Simulation summary

Q: What does DFT-HSE06 give for wurtzite ZnTe (P63mc, #186)?
A: The E_f is -0.61 eV atom⁻¹.
Experimentally, ZnTe (F-43m) has a formation enthalpy of -28.5 kcal/mol, or -0.618 eV/atom (298 K).

Q: What does DFT-r2SCAN give for TlI-type AgCl (Cmcm, #63)?
A: The E_f is -0.61 eV atom⁻¹.
In experiments on AgCl (cerargyrite, Fm-3m), the formation enthalpy is -127.07 kJ/mol (298 K).